First-principles data

Within DFT-r2SCAN, Tb on AlSb(110) is found to have an interfacial energy of -1.87 J m-2.
Within DFT-r2SCAN, CoSi2 on Si(001), with segregated Zn is found to have an interfacial energy of 1.24 J m-2.
Within DFT-r2SCAN, a film of YGe on α-Ga2O3(0001) is found to have an interfacial energy of -4.27 J m-2.
a film of VSn2 on AlN(000-1) was studied in DFT-r2SCAN, where its interfacial energy equals 1.86 J m-2.
Within DFT-r2SCAN, a film of CoSi2 on Si(111), with segregated Bi is found to have an interfacial energy of 1.10 J m-2.
a film of ZrIr2 on AlAs(110) was studied in DFT-r2SCAN, where its interfacial energy equals 0.69 J m-2.
Within DFT-r2SCAN, Be5Au on GaN(000-1) is found to have an interfacial energy of -0.46 J m-2.
Within DFT-r2SCAN, a film of LaSi on SiGe(100) is found to have an interfacial energy of 0.52 J m-2.
a film of Ti4P3 on GaN(000-1) was studied in DFT-r2SCAN, where its interfacial energy equals 1.14 J m-2.
a film of MgRh on 6H-SiC(000-1) was studied in DFT-r2SCAN, where its interfacial energy equals 0.80 J m-2.
a film of ErPt3 on GaSb(100) was studied in DFT-r2SCAN, where its interfacial energy equals 0.34 J m-2.
Within DFT-r2SCAN, a film of Dy on CdS(10-10) is found to have an interfacial energy of -4.09 J m-2.
a film of InBi on 6H-SiC(000-1) was studied in DFT-r2SCAN, where its interfacial energy equals 1.84 J m-2.
ScPt on Si(001) was studied in DFT-r2SCAN, where its interfacial energy equals 0.42 J m-2.
a film of YRh on 4H-SiC(0001) was studied in DFT-r2SCAN, where its interfacial energy equals 1.34 J m-2.
Within DFT-r2SCAN, Pd5B2 on ZnO(10-10) is found to have an interfacial energy of 0.98 J m-2.
Within DFT-r2SCAN, a film of YCu2 on AlGaSb2(110) is found to have an interfacial energy of -0.60 J m-2.
Lu on GaAs(001) was studied in DFT-r2SCAN, where its interfacial energy equals -3.01 J m-2.
a film of LaSi on c-BN(110) was studied in DFT-r2SCAN, where its interfacial energy equals 3.32 J m-2.
ZrGa2 on diamond(110) was studied in DFT-r2SCAN, where its interfacial energy equals 3.37 J m-2.
Within DFT-r2SCAN, Os on InP(110) is found to have an interfacial energy of 1.33 J m-2.
a film of Ag3Sn on GaN(0001) was studied in DFT-r2SCAN, where its interfacial energy equals 1.42 J m-2.
a film of AgZn on Ge(110) was studied in DFT-r2SCAN, where its interfacial energy equals 0.79 J m-2.
a film of Y on CdTe(001) was studied in DFT-r2SCAN, where its interfacial energy equals -2.34 J m-2.